At the r²SCAN+rVV10 level, tetragonal CrO2(110) on hexagonal PdTe(10-10) shows a W_sep of 0.731 J m⁻², a shortest distance across the interface of 1.92 Å and a contact potential difference Φ(CrO2) − Φ(PdTe) of 1.15 eV.
According to r2SCAN meta-GGA, Al on SiGe(110) has an interfacial energy of 0.972 J m⁻².
At the HSE06 with spin–orbit coupling level, the interface of In0.875Ga0.125As with In0.5Al0.5As0.25P0.75, pseudomorphic on In0.625Al0.375As(001) shows a conduction band offset of In0.5Al0.5As0.25P0.75 with respect to In0.875Ga0.125As of 0.888 eV, a valence band offset of In0.875Ga0.125As with respect to In0.5Al0.5As0.25P0.75 of 0.500 eV, a computed bandgap of In0.875Ga0.125As of 0.362 eV and a computed bandgap of In0.5Al0.5As0.25P0.75 of 1.75 eV.
At the r²SCAN+rVV10 with HSE06 band edges level, Cd(0001) on LaScO3(100) (orthorhombic perovskite structure) shows a Schottky barrier height for electrons of 2.25 eV.
At the r²SCAN+rVV10 level, cubic GaSb(110) on orthorhombic PbBr2(100) shows a W_sep of 0.468 J m⁻², a shortest distance across the interface of 2.49 Å and an interface dipole barrier of -0.510 eV.
At the r²SCAN+rVV10 with HSE06 band edges level, Fm-3m CsF(100) on P63/mmc InGaO3(11-20) shows a valence band offset of CsF with respect to InGaO3 of -2.25 eV and a conduction band offset of CsF with respect to InGaO3 of 1.80 eV.
According to r²SCAN with HSE06 band edges, the Sc/BeTe(110) contact (remark: this method failed a lab check: a barrier's change between two contacts on one III–V crystal; this method failed a lab check: a barrier's change between two nitrides or other such compounds on Si or Ge) has a Schottky barrier height for electrons of 1.17 eV and a Schottky barrier height for holes of 1.24 eV.
At the r²SCAN+rVV10 with HSE06 band edges level, monolayer WSSe (S side down) on Pt3Sn(111) (remark: this method failed a lab check: a barrier's change between two contacts, against spectra) shows a Schottky barrier height for electrons of 0.819 eV and a Schottky barrier height for holes of 1.11 eV.
At the r²SCAN+rVV10 level, cubic KMgF3(100) on trigonal MgAl2C2(0001) shows a W_sep of 0.873 J m⁻², a shortest distance across the interface of 1.92 Å and an interface dipole barrier of -1.33 eV.
According to revTPSS, Cr4Mn3AlB16 in P3m1 has a density ρ of 5.05 g/cc and a D(EF) of 0.30 per eV per atom.
According to r²SCAN with HSE06 band edges, Al on Si(111) has a Schottky barrier height for electrons of 0.519 eV and a Schottky barrier height for holes of 0.600 eV. When Al on Si is measured, the Schottky barrier for electrons is 0.72 eV (single crystal, (111) face, n-type, I-V) and the Schottky barrier for holes is 0.6 eV (p-type, approximate).
According to HSE06 with spin–orbit coupling, the interface of In0.125Al0.6875Ga0.1875N with In0.25Ga0.75N, pseudomorphic on GaN(0001) has a conduction band offset of In0.25Ga0.75N with respect to In0.125Al0.6875Ga0.1875N of -1.01 eV and a computed bandgap of In0.25Ga0.75N of 2.30 eV.
At the r²SCAN+rVV10 with HSE06 band edges level, the trigonal MgCl2(0001)/hexagonal Ba4Ta2O9(0001) heterointerface shows a valence band offset of MgCl2 with respect to Ba4Ta2O9 of -4.47 eV and a conduction band offset of MgCl2 with respect to Ba4Ta2O9 of -3.07 eV.
According to r²SCAN+rVV10 with HSE06 band edges, I4/mmm Sr2TiO4(001) on Fm-3m LiF(100) has a valence band offset of Sr2TiO4 with respect to LiF of 3.60 eV and a conduction band offset of Sr2TiO4 with respect to LiF of -4.71 eV.
At the r²SCAN+rVV10 with HSE06 band edges level, a cubic LaZn(110) contact to cubic CdF2(110) (remark: this method failed a lab check: a barrier's change between two metals on one substrate) shows a Schottky barrier height for electrons of 0.230 eV and a Schottky barrier height for holes of 4.99 eV.
At the r²SCAN+rVV10 level, orthorhombic SrHfO3(001) on orthorhombic RuSb2(110), coincidence cell 2 shows a W_sep of 0.635 J m⁻², a shortest distance across the interface of 2.15 Å and an interface dipole barrier of -0.762 eV.
At the r2SCAN meta-GGA level, a (001)-oriented surface of perovskite SrTaO2N in #140 shows a specific surface energy of 1.21 J m⁻².
According to r²SCAN+rVV10, hexagonal MoSe2(0001) on cubic ZnCr2O4(111) has a W_sep of 0.301 J m⁻², a shortest distance across the interface of 2.62 Å and an interface dipole barrier of -0.386 eV.
At the r²SCAN+rVV10 level, Fd-3m NdPt2(100) on F-43m CdS(100) shows a shortest distance across the interface of 2.65 Å and an interface dipole barrier of -1.20 eV.
At the r2SCAN meta-GGA level, Mo2Be3B2 in #12 shows a density ρ of 6.11 g/cc, a formation energy with respect to competing phases of 8 meV atom⁻¹, an energy of cohesion of 5.36 eV atom⁻¹ and a D(EF) of 0.25 per eV per atom.
At the r²SCAN+rVV10 with HSE06 band edges level, monolayer Sb2Te3 on Ti3C2Cl2 (remark: this method failed a lab check: a barrier's change between two contacts, against spectra) shows a Schottky barrier height for electrons of 0.146 eV and a Schottky barrier height for holes of 0.588 eV.
At the r²SCAN+rVV10 with HSE06 band edges level, F-43m GaAs(110) on Pnma SrZrO3(001) shows a valence band offset of GaAs with respect to SrZrO3 of 3.69 eV and a conduction band offset of GaAs with respect to SrZrO3 of -0.311 eV.
According to r2SCAN meta-GGA, a (201)-oriented surface of Y2ScAlO6 in #77 (remark: perhaps lowered by a distortion) has a specific surface energy of 1.57 J m⁻².
At the r2SCAN meta-GGA level, a (10-10)-oriented surface of HfRe3CoIr3 in #187 shows a specific surface energy of 2.35 J m⁻².